First-principles data

the (20-1) FePd6 surface (C2/m) was studied in r²SCAN, where its surface energy per unit area equals 1.86 J m-2.
the (010) NaGeSiN3 surface (Cc) was studied in r2SCAN+rVV10, where its CBM depth below vacuum (semi-local functional) equals 2.05 eV and its semilocal ionisation potential IP = E_vac − E_V equals 4.52 eV.
Within r²SCAN, Na8Au2Te5Cl30 (P-1) is found to have a net magnetic moment μ of 0.00 Bohr magnetons per atom.
Within r²SCAN, the (021) Ni2AlSi surface (P2_1) (no spin) is found to have a surface energy per unit area of 1.59 J m-2.
Within the study of a defect (r2SCAN, against HSE06's band edges), interstitial Be in chalcopyrite BeSiN2 (I-42d) is found to have a defect formation energy at mid-gap under the most favorable growth conditions of 1.40 eV and an interstitial formation energy at mid-gap (elemental reference) of 1.15 eV.
CsSiB2 (I4/mmm) was studied in HSE06, where its theoretical E_g^dir equals 0.70 eV.
Within r²SCAN, CaGe3Se6 (R3) is found to have a G-modulus of 13 GPa and an E-modulus of 32 GPa.
Tl8Al4Si2Te3Se11 (P1) was studied in r2SCAN+rVV10, where its volume equals 29.6 Å³ per atom.